HSE06 hybrid DFT predicts that an oxygen divacancy in ferroelectric orthorhombic HfO₂ (in its lowest form at each charge) (remark: not checked against measurements) has a linear strain dependence of the formation energy under in-plane biaxial tension on (001), defect charge -4, Fermi level pinned at the valence band edge of -15 meV/% and a strain derivative of the defect formation energy under uniaxial tension along [100], charge state -4, Fermi level at the VBM of 117 meV/%.
r2SCAN meta-GGA predicts that a Ga atom (bonded to 5 O; 3.96 Å from the defect) at an O vacancy holding one H (charge -1; as H on metal; the missing O was bonded to 3 In; nearest metals In at 1.7 Å, In at 2.1 Å, In at 2.3 Å, Ga at 3.0 Å and Zn at 3.1 Å) in amorphous oxide with a metal composition of In:Ga:Zn = 4:2:3 (remark: not checked against measurements; a learned potential made the glass; it may ionize in a larger cell; metals trap two of the electrons, and in HSE06 such forms are almost never as stable as charge +1; without the cell's charged background, about 0.2 eV higher per unit of positive charge; with the core hole its sign may differ) has an initial-state Ga 1s core-level binding energy shift relative to the Ga average in the defect-free film of 0.16 eV and a Ga 1s BE shift (initial state only, same atom, defective minus pristine) of 0.07 eV.
RPBE predicts that a single tungsten adatom on a pseudomorphic palladium monolayer on tungsten (110) (remark: the same calculation in r2SCAN+rVV10 missed its lab check on metal adatoms; the added element's arrangement is assumed) has an E_ads (vs. isolated atom, negative = bound) of -3.383 eV.
r2SCAN meta-GGA gives an O atom (bonded to 1 Ga and 3 Zn; 3.79 Å from the defect) at an O vacancy holding one H (charge -1; as H on metal; the missing O was bonded to 2 In and 1 Zn; nearest metals In at 1.8 Å, In at 1.8 Å, Zn at 2.0 Å, Ga at 3.0 Å and Ga at 3.4 Å) in a-InGaZnO₄ (cooling rate 3 K/ps) (remark: not checked against measurements; a learned potential made the glass; metals trap two of the electrons, and in HSE06 such forms are almost never as stable as charge +1; without the cell's charged background, about 0.2 eV higher per unit of positive charge; with the core hole its sign may differ) an initial-state O 1s core-level binding energy shift relative to the O average in the defect-free film of 0.01 eV and an O 1s BE shift (initial state only, same atom, defective minus pristine) of -0.29 eV.
transition-state theory on HSE06-D3(BJ)//r²SCAN+rVV10 gives the reaction O-[C8H11O2Si]* + HfCp(NMe2)3 → O-Hf(C5H5)(NMe2)2* + [C8H11O2Si]NMe2 (HfCp(NMe2)3 = (cyclopentadienyl)tris(dimethylamido)hafnium) at a full inhibitor layer of trimethoxy(phenyl)silane (bound by SiPh(OMe)3 + H* → SiC8H11O2* + CH4O; 2.1 per nm²) on a-SiO₂ with a surface OH coverage of 4.1 per nm² (1.45 nm² cell, gas at 10 Pa) (remark: not checked against measurements; one patch of a glass that a learned potential made; the slab has a lower form; with estimated vibrations) a log10 of the site-normalised net rate (s⁻¹) at 150 °C, parallel reactions not considered of -31.1, a log10 of the site-normalised net rate (s⁻¹) at 250 °C, parallel reactions not considered of -26.4 and a log10 of the site-normalised net rate (s⁻¹) at 350 °C, parallel reactions not considered of -23.2.
r²SCAN-D4//ωB97X-D3(BJ) predicts that gas-phase dissociative attachment (e + BCl(NH₃) → Cl + B(NH₃)⁻, anion made up of weakly associated fragments) (remark: not checked against measurements) has a 0 K thermochemical limit for the reaction of 1.30 eV.
r2SCAN meta-GGA gives a 52.2°-misoriented bicrystal of CsCl-type IrAl with Al replaced by Ir at the asymmetric Σ75 (3 4̄ 0)/(2 1̄1 10) interface (lowest arrangement found, 2.98 antisite atoms per nm²) (remark: not checked against measurements) a mean segregation energy per antisite atom (segregated state minus substitutional state in bulk IrAl) of -1.97 eV.
r²SCAN+rVV10 gives tetragonal PbTiO₃ with a 180° domain wall parallel to (110) (held at its room-temperature lattice) (remark: not checked against measurements) a computed E_gap (of a single domain, on the supercell's k-mesh) of 2.0 eV, a computed E_gap (with the walls, on the supercell's k-mesh) of 2.0 eV, a VBM position relative to the single-domain VBM of -0.04 eV and a conduction band offset relative to a single domain of -0.02 eV.
harmonic transition-state theory on r²SCAN+rVV10//rev-vdW-DF2 gives the reaction ScHCp2* → ScCp2* + H* on Al/Sc-terminated Al3Sc(111) (remark: the same calculation in rev-vdW-DF2 missed its lab check on barriers) a log10 of the forward rate coefficient in s⁻¹ at 200 °C of 11.7, a log10 of the forward rate coefficient in s⁻¹ at 300 °C of 12.0, a log10 of the forward rate coefficient in s⁻¹ at 400 °C of 12.2 and a common logarithm of the rate constant of the back reaction in s⁻¹ per site, at 300 °C and unit coverages of 11.3.
PBE0-D3(BJ) gives the gas-phase reaction Te(nPr)Cl → TeCl + nPr (remark: spin-orbit coupling is treated only roughly) a bond dissociation enthalpy at 298 K of 213.5 kJ/mol and an entropy of reaction at 298 K and 1 bar of 167 J/(mol K).
transition-state theory on optB88-vdW//r²SCAN+rVV10 gives the reaction [C6H5N]H* + RuCp2 → [C6H5N]Ru(C5H5)* + CpH (RuCp2 = bis(cyclopentadienyl)ruthenium) at a full inhibitor layer of aniline (bound by aniline → C6H6N* + ½ H2; 1.9 per nm²) on bare ruthenium(0001) (1.57 nm² cell, gas at 10 Pa) (remark: not checked against measurements; with estimated vibrations) a log10 of the site-normalised net rate (s⁻¹) at 150 °C, parallel reactions not considered of -17.1, a log10 of the site-normalised net rate (s⁻¹) at 250 °C, parallel reactions not considered of -13.9 and a log10 of the site-normalised net rate (s⁻¹) at 350 °C, parallel reactions not considered of -11.7.
r2SCAN meta-GGA gives the fcc Rh(111) / L12 Al3Sc(111) junction (listed from the bottom up, matched at 13:3 surface cells, strained by up to 1.7%, each crystal's close-packed rows turned from the last one's by 16°) (remark: this method missed its lab check; an idealized interface; it has moments that may be an artifact) a work of adhesion of Al₃Sc on Rh of 4.15 J/m².
PBEsol + transition-state theory with r²SCAN vibrations predicts that the Si adatom on Ni/Si-terminated fluorite NiSi2(331) (ideal cut, lowest-energy termination) (remark: the same calculation in r2SCAN missed its lab check on pure metals' adatoms; this ideal face wouldn't be stable in equilibrium) has a log10[Dd (cm²/s)] across [1̄10] at T = 300 °C of -7.7.
LAK on r²SCAN geometries gives an O atom (bonded to 2 Ga and 1 Zn; 2.64 Å from the defect) at interstitial H (charge +1; as a hydroxyl; nearest metals Zn at 2.4 Å, Zn at 2.5 Å, Ga at 2.6 Å, Zn at 2.7 Å and In at 2.7 Å) in amorphous oxide with a metal composition of In:Ga:Zn = 1:3:2 (remark: such values missed their lab check; a learned potential made the glass) a ¹⁷O NMR quadrupolar coupling parameter C_Q of 4.32 MHz.
r²SCAN with a full core hole predicts that an O atom (neighbours Zn at 2.01 Å (which has 4 O), In at 2.13 Å (5 O), In at 2.15 Å (5 O), Zn at 2.16 Å (4 O); 2.31 Å from the defect) at an O vacancy (charge +2; the missing O was bonded to 2 In, 1 Ga and 1 Zn; nearest metals In at 2.3 Å, In at 2.3 Å, Zn at 2.5 Å, Ga at 2.9 Å and In at 3.3 Å) in amorphous oxide with a metal composition of In:Ga:Zn = 5:1:3 (1 eV broadening, energy scale calibrated to ZnO's measured peak) (remark: such values missed their lab check; a learned potential made the glass; the structure isn't a minimum in HSE06; includes a lasting rearrangement of the glass) has an oxygen K-edge XAS onset (0.25 Mb cross-section threshold) of 530.99 eV, a normalized first moment of the O K-edge XAS spectrum over 528–548 eV of 538.78 eV, a photon energy of the 1st of 3 absorption maxima at the oxygen K edge of 532.9 eV, an energy of the 2nd of 3 peaks in the O K-edge XANES of 539.3 eV and a position of the 3rd of 3 oxygen K-edge X-ray absorption peaks of 541.2 eV.
HSE06 hybrid DFT gives interstitial H in a stack of orthorhombic Hf0.5Zr0.5O2 between W(001) electrodes with 6.0 more O per nm² (0.9 Å from the electrode's outer plane at interface 2, 7.5×10¹³ per cm²) (remark: one site in one model; not checked against measurements) a formation energy at the metal gate Fermi level, chemical potential from H₂ molecules of -0.24 eV.
HSE06 hybrid DFT predicts that La on In's site in InAl7N8 (space group Cm) (an ordered alloy) has a ZPL position for electron capture by a center of charge +1 of 3.81 eV, a lattice reorganization energy λ (e⁻ capture, initial q = +1) of 0.77 eV, a mean phonon energy Eph for capture of an electron by the +1 charge state of 70 meV, a S (Huang–Rhys, lower bound) for e⁻ capture at q = +1 of 10.9, a classical electron capture barrier ΔEb (initial charge +1) of 3.01 eV and an emission peak energy for radiative electron capture in charge state +1 of 3.04 eV.
r2SCAN meta-GGA predicts that interstitial fluorine in amorphous indium gallium zinc oxide (In:Ga:Zn = 1:3:6) (charge -1, as a fluoride ion, with F bonded to In at 2.13 Å, In at 2.21 Å) (remark: a learned potential made the glass) has a highest local vibrational mode frequency of the defect (harmonic, frozen host) of 419 1/cm and a Bader charge q_Bader of that F of -0.80 e.
ωB97M-V/SMD//B3LYP-D4 with no outer waters predicts that aqueous [HfF(OH)5]²⁻ (octahedral, singlet) has a highest occupied orbital eigenvalue εH of -9.788 eV, an orbital energy of the possibly diffuse LUMO of 0.904 eV, a ΔE_solv (continuum model) of -919.3 kJ/mol and a dipole moment (origin at the center of mass) of 5.03 D.
PBE0-D3(BJ)//ωB97X-D3(BJ) gives the reaction WCl₅(AsH₃)(g) → WCl₄(AsH₃)(g) + Cl(g) (remark: not checked against measurements) an energy required to break the bond at T = 0 K of 2.67 eV.
r²SCAN with spin–orbit coupling predicts that Pt5Bi8I3 (space group C2/m) (r2SCAN structure, axes b < c < a) (remark: without dispersion, so weakly bound layers or chains may lie too far apart) has an average Fermi velocity of 3.92 ×10⁵ m/s.
HSE06 hybrid DFT gives oxygen vacancy (V_O) close to the interface between amorphous Al₂O₃ and amorphous InGaZnO₄ (4.2 Å into the amorphous Al2O3 from interface 2, at a site bonded to 3 Al) (remark: one site in one model; one charge is only metastable; not converged with the cell's size; a lower structure may be missing; this method missed its lab check) an E(+2/+1) − EV, with EV of amorphous InGaZnO₄ of 5.47 eV, a separation between the amorphous InGaZnO₄ conduction-band edge and the +2/+1 trap level, EC − Et of -2.85 eV, an E(+2/+1) − EV, with EV of amorphous Al₂O₃ of 5.20 eV, a separation between the amorphous Al₂O₃ conduction-band edge and the +2/+1 trap level, EC − Et of 0.24 eV, an E(+2/0) − EV, with EV of amorphous InGaZnO₄ of 4.70 eV and a separation between the amorphous InGaZnO₄ conduction-band edge and the +2/0 trap level, EC − Et of -2.07 eV.
r2SCAN meta-GGA predicts that a Ga atom (with a share of the trapped electrons; neighbours O at 1.85, 1.88 and 1.93 Å; nearest metal In at 2.56 Å; 4.25 Å from the defect) at interstitial H (charge -1; as a hydroxyl; nearest metals In at 2.7 Å, In at 2.7 Å, In at 2.7 Å, Ga at 2.8 Å and In at 3.2 Å) in amorphous indium-gallium oxide (3:1 In:Ga) (remark: a learned potential made the glass; metals trap two of the electrons, and in HSE06 such forms are almost never as stable as charge +1; includes a lasting rearrangement of the glass) has a Δns in the atomic sphere relative to the same atom without the defect of 0.07.
r²SCAN+rVV10//rev-vdW-DF2 predicts that the reaction TaNBr4* + H* → TaNBr3* + HBr* on N-terminated ε-TaN(10-11) (remark: this method puts whole depositions too far uphill) has an energy of reaction with all species adsorbed separately of 1.49 eV.